When a copper-for-calcium substitution in Ca2 Ga2 O5 [Ima2] (1 of 8 replaced) is calculated with PBE0, the calculated widest gap near the Fermi level is 4.104 eV, the calculated gap between filled and empty levels is 4.104 eV, the net spin moment of the cell is 1 μB and the largest spin moment on one atom is 0.750 μB.
When KZnSb [P-6m2] is calculated with PBEsol, the calculated widest gap near the Fermi level is 0.479 eV and the calculated gap between filled and empty levels is 0.479 eV.